{"formula": "Na2TeO4", "sg": "Pbcn, No. 60", "case": "T = 300 K", "xc": "DFT-r2SCAN", "phonon frequency below which 50% of the heat is carried for a grain size of 100 nm [1/cm]": 83, "phonon frequency below which 90% of the heat is carried for a grain size of 100 nm [1/cm]": 416}
{"formula": "Sc4As3S", "sg": "Cmmm, No. 65", "xc": "DFT-r2SCAN", "temperature coefficient of resistance (TCR) at 300 K [% per K]": 0.39, "ρ(77 K) [μΩ cm]": 1.6, "8 nm wire resistivity at 300 K along the best of three axes [μΩ cm]": 32, "current-weighted carrier mean free path ℓ (300 K) [nm]": 14, "Drude momentum relaxation time at 300 K [fs]": 19, "electronic thermal conductivity from the Wiedemann–Franz law at 300 K [W/mK]": 44}